Calculated properties

Crystal; System; Method; Remark; Average bond length for the stretching mode [Å]
otherwise H-passivated (110) surface of Si; band of the Ge-H stretch of GeH bonded to two Ge (one mode per cell) at the reacting site after the step GeH3* → GeH* + H2(g) (at two bonded surface atoms (Ge-GeH3 and Ge-H)), supercell cross-section 1.3 nm²; rev-vdW-DF2; the product may have lower forms; 1.603
amorphous SiO2 with 4.1 OH/nm²; "band of the Si-O stretch of OH bonded to Si (mixed with the motion of the slab's own bonds; the lower in wavenumber of 2 such; one mode per cell) at the reacting site before the step O-H* + Si2Cl6 → O-Si(SiCl3)Cl2* + HCl (SiCl3 = trichlorosilyl), supercell cross-section 1.5 nm²"; GGA-PBEsol; one small patch, and a learned potential made the glass; 1.646